Computed values

| formula | space group | system | method | remark | E_a^eff (Al_i, b axis, 300 °C), formation + migration [eV] |
|---|---|---|---|---|---|
| orthorhombic HfAl | Cmcm | Al excess of 0.2 at.% | PBEsol + dilute-defect thermodynamics | the same calculation in r2SCAN missed its lab check on diffusion in compounds | 3.97 |